Computed values

Ag2InGaTe2Se2(11-1) surface (No. 5), outermost layer Ag, subsurface Se, from the bulk band edges | HSE06 hybrid DFT | EA 4.47 eV
Co0.25Mg0.75F2 (P42/mnm), random alloy | r2SCAN+U | alloy formation energy relative to the end members 2.1 meV atom⁻¹ | Ω (regular solution model) 0.034 eV per shared site | D_calc 3.55 g/cm3 | excess volume relative to Vegard's law 0.2 %
scandium(III) selenide (No. 70), Sc_{i}, in the growth that favours it most | r2SCAN with HSE06 band edges (remark: further charges may be stable) | defect formation energy at mid-gap -1.41 eV
palladium (No. 225), dilute Ti solute | r2SCAN meta-GGA (remark: it replaces Pd) | dissolution energy from the elemental solute -3.12 eV | solution energy referenced to the solute chemical potential at saturation 0.09 eV | volume change ΔV -1.3 Å³ per solute atom | μ_solute -0.2 Bohr magnetons
BaBiSbO6 (No. 163), V_{Sb} | r2SCAN with HSE06 band edges | (3+/2+) CTL above the VBM 0.81 eV | (3+/2+) CTL below the CBM 2.55 eV | (2+/+) CTL above the VBM 1.42 eV | (2+/+) CTL below the CBM 1.94 eV | (+/0) CTL above the VBM 2.28 eV | donor ionization energy (+/0) 1.08 eV
BaLaAgSe2S (No. 63), N_{S} | r2SCAN+rVV10 with HSE06 band edges | acceptor ionization energy (0/−) 0.45 eV | (0/−) CTL below the CBM 1.86 eV
PrAs (Fm-3m), dilute Mn solute | r2SCAN+rVV10 (remark: it replaces Pr; with a chemical potential of -3.55 eV for the replaced atom) | dissolution energy from the elemental solute 0.94 eV
SrHfO3 (Pnma), O vacancy, site 4c at 0.48 0.25 0.57, in the growth that favours it most | r2SCAN with HSE06 band edges (remark: further charges may be stable) | defect formation energy ΔHD,q (q = +2, EF = EV) -6.93 eV | defect formation energy ΔHD,q (q = +1, EF = EV) -3.38 eV | defect formation energy ΔHD,q (q = 0, EF = EV) 1.09 eV